Formula & Symmetry & Functional & Result \\
\hline
SrCoNiGe$_{2}$ & #119 & r²SCAN + spin-orbit coupling & orbital magnetic moment of cobalt with spins along [110] 0.062 Bohr magnetons; orbital magnetic moment of cobalt with spins along [1 −1 0] 0.063 Bohr magnetons \\
Y$_{2}$Cu$_{3}$AgGa$_{4}$ & #115 & DFT-r2SCAN & plasma frequency ω$_{p}$ 5.94 eV; v$_{F}$,rms 7.23 ×10⁵ m/s; electrical resistivity times electron MFP 10.6 ×10⁻¹⁶ Ω m²; minimum plasma frequency 5.62 eV; ω$_{p}$,max 6.09 eV; figure of merit ρλ along the optimal transport axis 9.70 ×10⁻¹⁶ Ω m² \\
Y$_{4}$Rh$_{5}$In & #123 & DFT-r2SCAN & D(E$_{F}$) 0.42 per eV per atom \\
Ba$_{3}$Sr$_{4}$(BO$_{3}$)$_{3}$F$_{5}$ & #186 & DFT-HSE06 & calculated E$_{g}$ 6.2 eV \\